Calculations on SnSiGe2 (space group P31m) (+3% biaxial strain in the (0001) plane, other dimensions held) with GFN1-xTB (tight binding) yield an energy relative to the unstrained cell of 18.71 meV/atom and a mean in-plane stress, positive in tension of 3.641 GPa. With DFT-LDA, we obtain for NbLiO3 (space group C2/m) (uniaxial [010] strain of -1.6%) an energy relative to the unstrained cell of 1.501 meV/atom and a uniaxial stress, positive in tension of -2.584 GPa. Calculations on TiSi3C4 (space group P3m1) (-0.8% equibiaxial strain in (0001)) with DFT (PBE) yield an energy relative to the unstrained cell of 2.280 meV/atom and a mean in-plane stress, positive in tension of -3.960 GPa. Calculations on NiFe (space group R-3m) (+1.6% biaxial strain in the (0001) plane, other dimensions held) with EAM (force field) yield an energy relative to the unstrained cell of 7.339 meV/atom and a mean in-plane stress, positive in tension of 6.400 GPa. With PET-OMat-S (machine-learned potential), we obtain for WGeSi (space group I4mm) (-2% equibiaxial strain in (001)) an energy relative to the unstrained cell of 15.90 meV/atom and a mean in-plane stress, positive in tension of -9.065 GPa. With optB88-vdW, we obtain for ordered AlAs0.5Sb0.5 (space group R3m) (uniaxial [11-20] strain of -1%) an energy relative to the unstrained cell of 0.767 meV/atom and a uniaxial stress, positive in tension of -0.921 GPa. Calculations on NaAlH4 (space group I41/a) (-4.5% biaxial strain in the (001) plane, other dimensions held) with PBE+D3 yield an energy relative to the unstrained cell of 10.20 meV/atom and a mean in-plane stress, positive in tension of -3.207 GPa. Calculations on ordered Ba0.5Sr0.5TiO3 (space group P4mm) (uniaxial [100] strain of +2.4%) with DFT (PBE) yield an energy relative to the unstrained cell of 4.469 meV/atom and a uniaxial stress, positive in tension of 4.631 GPa.